lead tungstate in Cmcm by HSE (remark: doubtful: it includes the strain energy of another functional's geometry) => relative energy vs. the I41/a polymorph 81.21 meV per atom
yttrium niobate in P2/c by DFT-LDA (remark: doubtful: it includes the strain energy of another functional's geometry) => relative energy vs. the I41/a polymorph -11.76 meV per atom